monoclinic SnZrO3 (space group P21/c)
functional: DFT-HSE06
volume: 16.0 Å³/atom

orthorhombic MgSc4S8H2 (space group Imm2)
functional: DFT-r2SCAN
volume: 20.4 Å³/atom

tetragonal HfIn2HgS6 (space group I41/amd)
functional: r2SCAN+rVV10
volume: 23.6 Å³/atom

hexagonal Mg2SeS (space group P-6m2)
functional: r2SCAN+rVV10
volume: 18.9 Å³/atom

orthorhombic Ga4La2O9 (space group Pbam)
functional: r2SCANh
volume: 13.1 Å³/atom

tetragonal MoTaO4 (space group I41md)
functional: DFT-HSE06
volume: 11.8 Å³/atom

tetragonal AlLiGe2N4 (space group I-42m)
functional: DFT-r2SCAN
volume: 10.6 Å³/atom

tetragonal FeCuSiS4 (space group I-4)
functional: DFT-r2SCAN
volume: 19.5 Å³/atom

monoclinic Zr2Y2N3 (space group C2/m)
functional: DFT-r2SCAN
volume: 15.5 Å³/atom

tetragonal Al3Cu26PtSc6 (space group P-4m2)
functional: DFT-r2SCAN
volume: 13.4 Å³/atom

monoclinic TaGaCaO5 (space group C2/c)
functional: DFT-HSE06
volume: 13.1 Å³/atom

orthorhombic TaTi2CN2 (space group Pmmn)
functional: DFT-r2SCAN
volume: 10.1 Å³/atom